Computed values

r2SCAN meta-GGA predicts that Ni3InGa2 in P-6m2, no. 187 has a total magnetic moment per atom of 0.00 μB per atom. r2SCAN meta-GGA gives MgBeTe2 in I-42d a total magnetic moment per atom of 0.00 μB per atom.